Simulation summary

Calculations on a B atom (bonded to 4 H and B; 1.5 Å above the adsorbate-free surface's top heavy atom) of intact adsorbed B2H6 on bare (001) surface of monoclinic HfO₂ (θ = 0.95 nm⁻²) with r²SCAN ΔSCF on r²SCAN+rVV10 geometries (remark: its lab check passed, but had no case like this; the surface is metastable, as it has a lower form; at best metastable, as a reacted form is lower; a bond of the surface opens) yield a B 1s core-level binding energy (CLBE, from the surface's pre-adsorption vacuum level, aligned to one measured peak) of 196.79 eV.
Calculations on SiMe4 adsorbed on α-cristobalite SiO2(101) with 4.9 F per nm² (non-dissociative adsorption, θ = 0.61 nm⁻²) with HSE06-D3//r²SCAN+rVV10 (remark: not checked against measurements) yield an adsorption energy (negative if bound) of -0.39 eV.